First-principles data

IrTiSr<sub>2</sub>O<sub>6</sub> [P4/mcc, tetragonal] was studied in r2SCAN (remark: doubtful: the average over energy may be far from the value at the Fermi level itself, and can even change the other way), where its density of states within about 0.4 eV of the Fermi energy equals 0.306 states/eV per atom.
VTi<sub>2</sub>ZrS<sub>8</sub> [P2/m, monoclinic] was studied in LDA, where its density of states within about 0.4 eV of the Fermi energy equals 0.373 states/eV per atom, its spin polarisation near the Fermi level equals 29.79 % and its highest spin moment of any atom equals 0.590 μ_B.
Mo<sub>4</sub>Zr<sub>8</sub>CN<sub>3</sub> [P-3m1, trigonal] was studied in r2SCAN, where its density of states within about 0.4 eV of the Fermi energy equals 0.899 states/eV per atom.
Ni<sub>5</sub>Co<sub>4</sub>Fe<sub>2</sub>Mn [Pmmm, orthorhombic] (P = 12 GPa) was studied in PBE, where its density of states within about 0.4 eV of the Fermi energy equals 1.010 states/eV per atom, its spin polarisation near the Fermi level equals -4.72 % and its highest spin moment of any atom equals 2.655 μ_B.
CoYSrO<sub>4</sub> [Cmmm, orthorhombic] (Amm2 atomic arrangement with 67% mixed pairs) was studied in r2SCAN (remark: doubtful), where its density of states within about 0.4 eV of the Fermi energy equals 0.221 states/eV per atom, its spin polarisation near the Fermi level equals -69.07 % and its highest spin moment of any atom equals 2.744 μ_B.
Within PBEsol, RuCo2NiSi8 [P2/m] (-1.2% biaxial strain in the (100) plane) is found to have a density of states within about 0.4 eV of the Fermi energy of 0.358 states/eV per atom.
Within PBEsol, Ti<sub>2</sub>ZrNbO<sub>8</sub> [Pmm2, orthorhombic] (remark: doubtful) is found to have a density of states within about 0.4 eV of the Fermi energy of 0.352 states/eV per atom and a spin polarisation near the Fermi level of 51.46 %.
Within PBE+D3(BJ), AlB<sub>2</sub>N<sub>3</sub> [P3m1, trigonal] is found to have a density of states within about 0.4 eV of the Fermi energy of 0.192 states/eV per atom.
Mn<sub>3</sub>O<sub>4</sub> [Fd-3m, cubic] (P = 8 GPa) was studied in WC (remark: doubtful), where its density of states within about 0.4 eV of the Fermi energy equals 0.645 states/eV per atom and its spin polarisation near the Fermi level equals 42.71 %.
Within PBEsol, Ba2YCu3O8 [P4/mmm] (-1% biaxial strain in the (001) plane) is found to have a density of states within about 0.4 eV of the Fermi energy of 0.511 states/eV per atom, an energy relative to the unstrained structure of 2.923 meV/atom and a ⟨σ<sub>∥</sub>⟩ (tension positive) of -3.587 GPa.
Pb2Ge5Si5 [P3m1] was studied in LAK, where its density of states within about 0.4 eV of the Fermi energy equals 0.059 states/eV per atom.
Ru7B3 [P63mc] (-2% biaxial strain in the (10-10) plane) was studied in PBEsol, where its density of states within about 0.4 eV of the Fermi energy equals 0.823 states/eV per atom, its energy relative to the unstrained structure equals 14.66 meV/atom and its ⟨σ<sub>∥</sub>⟩ (tension positive) equals -10.46 GPa.